Computed values

crystal	symmetry	case	theory	result	measured
Co4GeTi	No. 187	at a pressure of 20 GPa	r2SCAN	theoretical electronic band gap 0.00 eV	-
MgZnO2	No. 31	[010] axis strained by +3%, remaining dimensions unchanged	PBE	total energy per atom referenced to zero strain 4.582 meV atom⁻¹; uniaxial tensile stress (negative in compression) 4.093 GPa	-
SnGeSe4	-	2D slab, biaxial in-plane strain ε = +2.4%	SCAN	theoretical direct band gap 0.720 eV	-
WMoTe4	No. 187	under +1.2% shear between [1-100] and [0001]	rev-vdW-DF2	theoretical direct band gap 0.925 eV	-
zinc silicon nitride (ZnSiN2)	No. 156	-	PET-OMat-S (machine-learned potential)	bulk modulus 162 GPa	-
In2NSb	R3m	-	WC	average DOS within approximately ±0.2 eV of the Fermi level 0.361 states/eV per atom	-
indium(II) sulfide (InS)	No. 12	at a pressure of 1.5 GPa	PBE+D3(BJ)	theoretical electronic band gap 0.00 eV	InS (β, orthorhombic, Pnnm) at ambient pressure: band gap = 2.07 eV (indirect)
InBPSb	No. 160	-	PBE+D3(BJ)	direction-averaged hole mass m_h (harmonic mean) 0.152 m_0	-